First-principles data

## antiperovskite Sc3InN (Pm-3m), -1% uniaxial strain along [111]
r²SCAN results
lowest zone-center optical phonon frequency (negative if imaginary): 153.4 cm-1

## D019 InTi₃
PBEsol results
N(E) within ~0.2 eV of EF: 0.993 states/eV per atom

## alpha′-Ga₂S₃ (#9), +2.4% biaxial strain in the (001) plane
DD-RSH-CAM results
computed direct band gap: 3.545 eV
experimental value: unstrained Ga2S3 (Cc): band gap 3.2 eV

## SSn (#62), +2.4% uniaxial strain along [001]
HSE06 results
computed direct band gap: 1.204 eV
experimental value: unstrained SSn (orthorhombic, Pnma): smallest direct gap 1.3 eV (approximate)

## Al₂Fe₇ (#164), at 6 GPa
MEAM (force field) results
lowest zone-center optical phonon frequency (negative if imaginary): 111.5 cm-1

## AgLaMo₂O₈ (#82), at 10 GPa
r²SCAN results
remark: without LO-TO splitting
top zone-centre optical mode: 906 cm-1

## Hg₃MgS₂Te₂ (#160)
PBEsol results
bulk modulus B0: 46 GPa

## AgHg2BSe2S2 (Pmn21)
r²SCAN results
lowest zone-center optical phonon frequency (negative if imaginary): 10.04 cm-1

## BaO4IBr (Aea2)
r²SCAN+D3(BJ)-ATM results
hole effective mass mh* harmonically averaged over directions: 1.458 mₑ
maximum zone-centre vibrational frequency of the computational cell: 741.3 cm-1

## CoIrSi₂Y (#119)
optPBE-vdW results
computed band gap: 0.00 eV

## AsMg₂Rb₂Sb (#99)
r²SCAN results
hole effective mass mh* harmonically averaged over directions: 0.563 mₑ

## Al₄Pt₂Ru (#166)
r²SCAN results
N(E) within ~0.2 eV of EF: 0.252 states/eV per atom

## Ca2CdTe2S (Immm)
optB88-vdW results
me*: 0.62 mₑ

## Hf₃ScZr (#8)
PET-OMAD-S (machine-learned potential) results
polycrystalline shear modulus in the Voigt-Reuss-Hill approximation: 32.08 GPa
E_VRH: 86.49 GPa
maximum zone-centre vibrational frequency of the computational cell: 197.1 cm-1
mixing enthalpy with respect to I4/m ScZr₄ and I4/m ScHf₄: -1.643 meV atom⁻¹
Poisson's ratio (Hill): 0.348
isotropic aggregate VP: 3.670 km s⁻¹

## NiV₂ (#69), +1% biaxial strain in the (010) plane
PET-OMat-S (machine-learned potential) results
lowest zone-center optical phonon frequency (negative if imaginary): 132.3 cm-1

## Ta2Si3C4Ge (I-4m2), -3% biaxial strain in the (110) plane
optB88-vdW results
N(E) within ~0.2 eV of EF: 0.557 states/eV per atom

## Ca₃S₄Sr (#123), +1.5% uniaxial strain along [110]
PBEsol results
lowest zone-center optical phonon frequency (negative if imaginary): 71.81 cm-1
ε∞ (isotropic average): 5.086
zero-frequency electronic refractive index (directional average): 2.255

## CaTe (#194), +1.5% uniaxial strain along [1-100]
r²SCAN results
remark: without LO-TO splitting
top zone-centre optical mode: 250 cm-1

## SiZn₂ (#225)
vdW-DF3-opt1 results
remark: without LO-TO splitting
top zone-centre optical mode: 241 cm-1

## Ni₂Pt₃RuW₂ (#69)
PBEsol results
N(E) within ~0.4 eV of EF: 1.059 states/eV per atom
polycrystalline shear modulus in the Voigt-Reuss-Hill approximation: 116.4 GPa
E_VRH: 309.4 GPa
maximum zone-centre vibrational frequency of the computational cell: 218.1 cm-1
Poisson's ratio (Hill): 0.329
isotropic aggregate VP: 5.086 km s⁻¹

## BiI₂SbTe₂ (#6)
RS-DDH results
computed band gap: 1.47 eV

## BaO₆Pb₂Sr (#44)
LDA results
volume: 14.8 Å³ per atom

## 4H-Ge (P63/mmc), -2.4% uniaxial strain along [11-20]
LDA results
lowest zone-center optical phonon frequency (negative if imaginary): 46.39 cm-1

## L12 Ir₃Ti
PBEsol results
formation energy from the elements: -0.73 eV per atom

## AuInTi (#216), +2% biaxial strain in the (001) plane
WC results
energy difference ΔE with respect to the unstrained lattice: 7.139 meV atom⁻¹
average in-plane stress (tensile positive): 2.768 GPa

## GeMo₂Si₃ (#5)
MACE-MPA-0 (machine-learned potential) results
lowest zone-center optical phonon frequency (negative if imaginary): 128.0 cm-1

## K2BiIO6 (Fm-3m)
TASK results
me*: 0.30 mₑ

## Co₂NbZr₂ (#71)
MACE-MPA-0 (machine-learned potential) results
volume: 17.1 Å³ per atom

## MgNiSc (#107)
HSE06 results
volume: 18.0 Å³ per atom

## MnAlF5 (Immm), +1.6% biaxial strain in the (100) plane
HSE06 results
remark: without LO-TO splitting
top zone-centre optical mode: 685 cm-1

## YSc3In2N6 (P3m1)
PBEsol results
computed band gap: 0.46 eV

## AuPd₃W₂ (#25)
EAM (force field) results
lowest zone-center optical phonon frequency (negative if imaginary): 10.38 cm-1